First-principles data

Formula; Symmetry; Case; Method; Result
AuCl4Cs5; I4/mmm, #139; same cell size and shape as Cs5AuBr4; DFT-r2SCAN; "mean distance to the nearest neighbour 3.608 Å; mean distance from the Cl site to its 6 nearest neighbours 3.646 Å"
AuCuY2; Fm-3m, #225; same cell size and shape as Y2CuGa; DFT-r2SCAN; "mean distance to the nearest neighbour 3.057 Å; mean distance from the Au site to its 8 nearest neighbours 3.057 Å"
Al2Pt4TiY; P-6m2, #187; same cell size and shape as YScPt4Al2; DFT-r2SCAN; "mean distance to the nearest neighbour 2.655 Å; mean distance from the Ti site to its 14 nearest neighbours 3.009 Å"
Ga2Te2BrI; Cm; on the lattice of Al2Te2BrI; HSE06+D3; "mean distance to the nearest neighbour 2.491 Å; mean distance from the Ga site to its first shell of neighbours 2.562 Å"
CdZn3Se2Te2; Pm; -3.6% biaxial strain in the (010) plane, other dimensions held; DFT-HSE06; "mean distance to the nearest neighbour 2.478 Å; shortest distance from Se to its first shell of neighbours 2.401 Å; longest distance from Se to its first shell of neighbours 2.607 Å"
scandium vanadate; I41/a, #88; same cell size and shape as LuVO4; DFT-r2SCAN; "mean distance to the nearest neighbour 1.827 Å; mean distance from the Sc site to its 8 nearest neighbours 2.306 Å"
AgCaCsH4; I4mm, #107; same cell size and shape as CsKCaH4; DFT-PBEsol; "mean distance to the nearest neighbour 2.228 Å; mean distance from the Ag site to its 9 nearest neighbours 2.807 Å"
CuMg2; P63/mmc, #194; same cell size and shape as Mg2Pd; DFT-r2SCAN; "mean distance to the nearest neighbour 2.718 Å; mean distance from the Cu site to its 11 nearest neighbours 2.882 Å"
Hg5MgSe4Te2; P3m1, #156; ε_biax = +2% in the (0001) plane, all other strains zero; DFT-r2SCAN; "mean distance to the nearest neighbour 2.732 Å; shortest distance from Te to its first shell of neighbours 2.822 Å; longest distance from Te to its first shell of neighbours 2.886 Å"
zinc difluoride; P42/mnm, #136; same cell size and shape as MgF2; DFT-PBEsol; "mean distance to the nearest neighbour 1.973 Å; mean distance from the Zn site to its 6 nearest neighbours 1.994 Å"
Ba3La; P-6m2; on the lattice of Ba3Sr; DFT-PBEsol; "mean distance to the nearest neighbour 4.112 Å; mean distance from the La site to its 12 nearest neighbours 4.173 Å"
Ge4SiSn3; Cm, #8; +3% strain along the [001] axis, no transverse cell relaxation; DFT-r2SCAN; "mean distance to the nearest neighbour 2.557 Å; shortest distance from Ge to its first shell of neighbours 2.485 Å; longest distance from Ge to its first shell of neighbours 2.671 Å"
InGa3N4; P-43m; +2% uniaxial strain along [110], other dimensions held; DFT-r2SCAN; "mean distance to the nearest neighbour 1.997 Å; shortest distance from Ga to its first shell of neighbours 1.977 Å; longest distance from Ga to its first shell of neighbours 1.991 Å"
As3Ga3InN; Pm, #6; +3.6% strain along the [001] axis, no transverse cell relaxation; DFT-r2SCAN; "mean distance to the nearest neighbour 2.252 Å; shortest distance from N to its first shell of neighbours 1.980 Å; longest distance from N to its first shell of neighbours 1.992 Å"
tetragonal CuO2Sr; -; ε_biax = +1.6% in the (001) plane, all other strains zero; DFT-r2SCAN; "mean distance to the nearest neighbour 2.145 Å; shortest distance from Sr to its first shell of neighbours 2.629 Å; longest distance from Sr to its first shell of neighbours 2.629 Å"
CMgTi3; Pm-3m, #221; same cell size and shape as Ti3AlC; DFT-r2SCAN; "mean distance to the nearest neighbour 2.258 Å; mean distance from the Mg site to its 12 nearest neighbours 2.949 Å"
Sc3CoAl3Ge2; P-62m; +1.5% biaxial strain in the (10-10) plane, other dimensions held; DFT-r2SCAN; "mean distance to the nearest neighbour 2.600 Å; shortest distance from Al to its first shell of neighbours 2.535 Å; longest distance from Al to its first shell of neighbours 2.682 Å"
CuO6Sc3; P-1, #2; ε_biax = +3% in the (010) plane, all other strains zero; DFT-r2SCAN; "mean distance to the nearest neighbour 1.971 Å; shortest distance from Sc to its first shell of neighbours 2.075 Å; longest distance from Sc to its first shell of neighbours 2.359 Å"
Al2C3Ta; P-3m1, #164; ε_biax = +2% in the (10-10) plane, all other strains zero; DFT-PBEsol; "mean distance to the nearest neighbour 2.170 Å; shortest distance from Al to its first shell of neighbours 2.157 Å; longest distance from Al to its first shell of neighbours 2.243 Å"
1T-HfS2; P-3m1; +3% uniaxial strain along [1-100], other dimensions held; r²SCAN+D3(BJ); "mean distance to the nearest neighbour 2.539 Å; shortest distance from S to its first shell of neighbours 2.539 Å; longest distance from S to its first shell of neighbours 2.564 Å"
SrAuGa3; I4mm; on the lattice of SrNiGa3; DFT-r2SCAN; "mean distance to the nearest neighbour 2.645 Å; mean distance from the Au site to its 5 nearest neighbours 2.517 Å"
trigonal selenium; -; ε_biax = +1.6% in the (11-20) plane, all other strains zero; r²SCAN+D3(BJ); "mean distance to the nearest neighbour 2.388 Å; shortest distance from Se to its first shell of neighbours 2.387 Å; longest distance from Se to its first shell of neighbours 2.389 Å"
AlBSe4Zn; I-4, #82; same cell size and shape as ZnAlBS4; DFT-r2SCAN; "mean distance to the nearest neighbour 2.115 Å; mean distance from the Se site to its first shell of neighbours 2.028 Å"
titanium digermanide; Fddd, #70; same cell size and shape as TiSi2; DFT-r2SCAN; "mean distance to the nearest neighbour 2.538 Å; mean distance from the Ge site to its 10 nearest neighbours 2.665 Å"